DFT results

Calculations on an N atom (bonded to 4 Ga at 1.88 to 1.98 Å; 2.8 Å from the defect's centre; 1.4 Å into the GaN from the interface at the Ga face (0001) of GaN) at an O vacancy with added F (charge +1; 1.0 Å into the amorphous SiO2 from the interface at the Ga face (0001) of GaN) in a stack of SiO2/GaN stack with interfaces on the polar GaN faces with HSE06 hybrid DFT (remark: one small model of the interface) yield a ground-state intrinsic atomic orbital (IAO) charge on the nitrogen atom of -0.87 e. With HSE06 ΔSCF on r2SCAN+rVV10 geometries, we obtain for an O atom (in C2H7OSn; bonded to H and Sn; accepting an H bond from O, donating an H bond to O) of the adsorbed product of the step O-SnMe3* + H2O → O-SnMe2(OH)* + CH4 (earlier: SnMe4 binds at O-H and loses Me as CH4) on am-InGaZnO4 with a surface OH concentration of 6.9 per nm² (coverage = 0.86/nm2) (remark: its lab check passed, but had no case like this; one small patch, and a learned potential made the glass; the surface is metastable, as it has a lower form; the product may have lower forms) an O 1s core ionization energy (relative to the vacuum level of the surface with no adsorbate, calibrated using one experimental peak) of 536.12 eV and an O 1s CLS relative to the substrate component of 1.58 eV. With harmonic transition-state theory on optB88-vdW//rev-vdW-DF2, we obtain for MoCl5* + Al* → MoCl4* + AlCl* on Mo(321) predosed to 5.4 Al per nm² (surface cell area 1.11 nm²) (remark: the same calculation in rev-vdW-DF2 missed its lab check on clean surfaces' barriers; it may split as it lands; may be too fast, as any rise to the separated fragments isn't counted) a log10 of the forward rate constant in s⁻¹ at 200 °C, per site at unit coverages of 11.4, a log10 of the forward rate constant in s⁻¹ at 300 °C, per site at unit coverages of 11.7 and a log10 of the forward rate constant in s⁻¹ at 400 °C, per site at unit coverages of 11.9. Calculations on O at an interstitial site in amorphous In-Zn oxide (In:Zn = 1:1 at. ratio) (site hosting a peroxide (O–O) dimer at q = 0, O neighbours Zn at 1.96, 2.09 Å, partner O neighbours Zn at 2.06 Å and In at 2.13 Å, n-type limit with EF at the CBM, O chemical potential from ½O2) with HSE06 hybrid DFT (remark: a learned potential made the glass; not checked against measurements, and a related check on crystals missed; a single hole may be bound too weakly; one site in one model) yield a formation energy in charge state -1 of 1.00 eV. With PBE0-D3(BJ)/SMD//B3LYP-D4, we obtain for the rupture of the Si–N linkage of the SiF2-NH moiety in a ring-shaped silicon nitride model cluster, SiF2NH(SiH2NH)3, by the OH⁻ ion in water (with 3 extra explicit water molecules and 1 M etchant, via an associative route) (remark: this method missed its lab check; the change with temperature is unreliable; ωB97M-V's Si-N barriers are far below those from measured etch rates) a base-10 logarithm of the per-bond Eyring rate in s⁻¹ at 80 °C and an etchant concentration of 1 mol L⁻¹ of 4.2. Calculations on a Ga atom (bonded to 4 O at 1.83 to 1.87 Å) (the lower in coupling of 2 such) in amorphous In-Ga-Zn oxide (In:Ga:Zn = 1:4:1) (defect-free, quenched sample 8) with LAK on r2SCAN geometries (remark: such values missed their lab check; a learned potential made the glass) yield a quadrupole interaction constant C_Q of the ⁷¹Ga nucleus of -13.3 MHz. Calculations on an O atom (bonded to 3 In and 1 Ga; 3.03 Å from the defect) at an O vacancy (charge 0; the missing O was bonded to 4 In; nearest metals In at 1.7 Å, In at 2.3 Å, In at 2.6 Å, In at 2.7 Å and Ga at 2.9 Å) in amorphous In-Ga oxide (In:Ga = 3:1) with HSE06 on r2SCAN geometries (remark: such values missed their lab check; a learned potential made the glass; it may ionize in a larger cell) yield a C_Q(¹⁷O) of 1.88 MHz. Calculations on the reaction Sc(acac)3(g) + SiCl4(g) → ScSi(s) + 9/2 C2H2(g) + 6 CO(g) + 4 H2(g) + 4 HCl(g) (acac: acetylacetonate) with RPBE//rev-vdW-DF2 (remark: this method missed its lab check, putting depositions too far uphill) yield a ΔE_elec of reaction of 24.81 eV, a reaction free energy at 200 °C with each gas at 1 bar of 11.02 eV, a reaction free energy at 300 °C with each gas at 1 bar of 8.58 eV and a reaction free energy at 400 °C with each gas at 1 bar of 6.14 eV. Calculations on a-InGaZnO (In:Ga:Zn = 2:1:2) with one O atom replaced by F (threefold O site in the pristine host, with Ga at 1.90 Å and In at 2.04 and 2.11 Å) with DD-PBE0 (remark: a learned potential made the glass; not checked against measurements; one site in one model; one of its charges may have a lower form) yield a transition level ε(+/-) measured down from the CBM of -0.57 eV. Calculations on a neutral N atom on Si's site in clean strained-Si (001) surface (2×1, −3.0% in-plane strain) (2.22 nm² surface cell) with r2SCAN+rVV10 (remark: includes a rearrangement of the surface; the dopant has lost some of that site's bonds) yield an average N–host bond length for N in the second atomic layer of 1.81 angstrom. With r2SCAN meta-GGA, we obtain for a Zn atom (bonded to 4 O; 3.41 Å from the defect) at an O vacancy holding one H (charge +1; as H on metal; the missing O was bonded to 3 Ga; nearest metals Ga at 1.6 Å, Ga at 2.7 Å, Ga at 3.2 Å, Ga at 3.4 Å and Zn at 3.4 Å) in a-GaZnO (Ga:Zn = 2:1) (remark: not checked against measurements; a learned potential made the glass; without the cell's charged background, about 0.2 eV higher per unit of positive charge; with the core hole its sign may differ) a Zn 1s BE shift (initial state only) vs. mean Zn BE of the defect-free film of -0.27 eV and a change in the atom's initial-state Zn 1s binding energy on introducing the defect of -0.03 eV. Calculations on a Zn atom (bonded to 3 O and 1 H; to 4 O without the defect; 1.62 Å from the defect) at an O vacancy holding one H (charge +1; as H on metal; the missing O was bonded to 1 In, 1 Ga and 2 Zn; nearest metals Ga at 1.9 Å, Zn at 2.3 Å, In at 2.5 Å, Zn at 2.6 Å and Ga at 3.2 Å) in a-InGaZnO (In:Ga:Zn = 3:2:1) with r2SCAN meta-GGA (remark: such values missed their lab check; a learned potential made the glass; includes a lasting rearrangement of the glass; the sign means little, as η is near 1) yield a ⁶⁷Zn quadrupolar coupling constant C_Q of 18.5 MHz and an EFG asymmetry parameter η of 0.96. Calculations on hafnium interstitial migration in alpha-calcium difluoride (path: the lowest for long-range travel, charge +2) with DFT (PBEsol) (remark: not checked against measurements) yield an activation energy for migration of 2.71 eV. Calculations on Al on Si's site next to interstitial O in diamond cubic Si (Fd-3m) (net spin 0 μB at charge +1 and 1 μB at charge 0) with DD-r2SCAN (remark: one charge is never the lowest (negative U); one vibration describes it poorly; such barriers missed their lab check, and real ones can be far lower) yield a classical barrier for hole capture at charge state 0 (configuration-coordinate diagram) of 0.34 eV. With optB88-vdW//rev-vdW-DF2, we obtain for the reaction Al(CH3)3Br* + ZrBr3* → Al(CH3)2Br* + Zr(CH3)Br3* on Al-terminated D023-ZrAl3(110) (remark: the same calculation in rev-vdW-DF2 missed its lab check; the saddle is only one stage's, and another may be higher; DFT didn't follow the whole path) an ETS − EIS, with the reactants adsorbed separately as the initial state of 0.19 eV. With HSE06 hybrid DFT, we obtain for a substitutional calcium impurity at the gallium site paired with the nitrogen vacancy in wurtzite gallium mononitride (minimum-energy configuration at every charge state) (remark: not checked against measurements) a ΔV_rel (q = +2, EF = EV) of 15.0 Å^3, a relaxation volume (charge state +2, electron reservoir at the CBM) of 27.2 Å^3, a strain derivative of the defect formation energy, dE_f/dε, for biaxial tension in the (001) plane, q = +2, EF at the VBM of -371 meV/%, a strain derivative of the defect formation energy for uniaxial stress along [100] (tensile strain positive), charge state +2, EF at the VBM, minimum over defect orientations of -133 meV/% and a max. dE_f/dε over orientations (uniaxial stress ∥ [100], tensile ε > 0, q = +2, EF = E_VBM) of -122 meV/%. Calculations on the band of the rock of CH3 bonded to N (mixed with the antisymmetric N-C stretch of CH3 bonded to N; the 4th highest in wavenumber of 4 such; one mode per cell) at the reacting site after the step SiMe3(NMe2) → SiMe3* + NMe2* on bare (100)-oriented Cu (cell area 1.0 nm²) with rev-vdW-DF2 (remark: such values missed their lab check in r2SCAN+rVV10; the product may have lower forms) yield a harmonic frequency of 1003 cm⁻¹. Calculations on the gas-phase ion-pair formation e⁻ + W(CO)4(thf) → W(CO)3(thf)⁻ + CO⁺ + e⁻ (thf: tetrahydrofuran) with B2GP-PLYP-D3(BJ)//ωB97X-D3(BJ) (remark: not checked against measurements) yield a 0 K thermochemical limit for the reaction of 15.08 eV. Calculations on Si3Ge in the P-4m2 structure with 1.04% substitution of Si by As (3.8×10²⁰ cm⁻³) (chemically ordered alloy, supercell of neutral dopants, mm2 dopant site with 2 Si and 2 Ge nearest neighbors, lattice constants from undoped r2SCAN, SOC not included) with r2SCAN meta-GGA (remark: the same calculation in HSE06 missed its lab check; another form is close in energy, and other methods may prefer it) yield a free-carrier optical mass for light polarised along c (rigid-band host, equal electron concentration) of 0.362 mₑ and a Drude effective mass transverse to the c axis of the dopant-free host with the same number of electrons in rigid bands of 0.479 mₑ. Calculations on the transition state for diffusion of F into the Ir(111) surface (1.7 F atoms/nm², between its most stable site on the surface and that 2.15 to 4.3 Å deep) with rev-vdW-DF2 (remark: the saddle leads to a state with a displaced host atom) yield a lower frequency of the two F modes orthogonal to the reaction coordinate in a rigid host of 389 cm⁻¹ and a higher frequency of the two F modes orthogonal to the reaction coordinate in a rigid host of 453 cm⁻¹. Calculations on the band of the O-H stretch of hydrogen-bonded OH bonded to Si (the 4th highest in wavenumber of 4 such; one mode per cell) at the reacting site before the step Si-O-H* + HfCl4 → Si-O-HfCl3* + HCl (earlier: SiCl4 binds at O-H and loses Cl as HCl, then H2O replaces the grafted group's Cl with OH, releasing HCl (three times)) on α-cristobalite SiO2(101) with 4.9 single silanols per nm² (1.6 nm² cell) with r2SCAN+rVV10 yield a mean bond distance of the stretching bonds of 0.980 angstrom, a longitudinal interatomic force constant (Cartesian IFC) of the bond of 40.8 eV/Å² and a d(H···O) of 1.76 angstrom. With ωB97X-D3(BJ), we obtain for the reactant complex of the gas-phase silylation Cu(iPr-amd) + SiHCl3 → Cu(SiCl3) + HiPr-amd (singlet; HiPr-amd: N,N'-diisopropylacetamidine, iPr-amd: N,N'-diisopropylacetamidinate) an entropy difference ΔS vs. free reactants (298 K, 1 bar) of -174.8 J/(mol K), a Cu–H distance for the extra bond between the two reactants of 1.53 angstrom, a Mayer bond order of the additional Cu–H bond between the two reactants of 0.46 and a Hirshfeld fragment charge (first reactant) of 0.08 e. With LAK on r2SCAN geometries, we obtain for an O atom (bonded to 2 Ga and 1 Zn; to 2 Ga and 2 Zn without the defect; 2.76 Å from the defect) at an O vacancy holding two H (charge +2; as one H on metal and a hydroxyl; the missing O was bonded to 2 Ga and 1 Zn; nearest metals Ga at 1.5 Å, Zn at 2.4 Å, Ga at 2.5 Å, Zn at 3.1 Å and Zn at 3.3 Å) in a-GaZnO (Ga:Zn = 1:1) (remark: such values missed their lab check; a learned potential made the glass) a C_Q(¹⁷O) of 4.33 MHz. With LAK with a full core hole on r2SCAN geometries, we obtain for an O atom (neighbours In at 2.11 Å (which has 5 O), In at 2.18 Å (5 O), In at 2.19 Å (5 O), In at 2.25 Å (6 O)) in amorphous In-Ga-Zn oxide (In:Ga:Zn = 10:1:1) (defect-free, quenched sample 7, 1 eV broadening, energy scale calibrated to ZnO's measured peak) (remark: not checked against measurements; a learned potential made the glass) a peak absorption cross section at the oxygen K edge (1st peak out of 2) of 0.83 Mb and a σ_peak (O K-edge, 2nd of 2 peaks) of 0.81 Mb.